Simulation summary

wurtzite AlN with O on 6.25% of the anion sites and compensating vacancies on 2.08% of the cation sites, (0001) film at -1% biaxial strain, Al47N45O3 cell / r2SCAN+rVV10 / mean bond length at O sites: 1.812 Å